When tetragonal Cr₂YGe₂ (space group I4/mmm, No. 139) is calculated with PBE, the V/N is 17.6 Å3/atom.
We ran PBE on Ce2Ir4Si3P (space group P4mm) and found that its shear modulus μ is 106.6 GPa and its Young modulus is 265 GPa.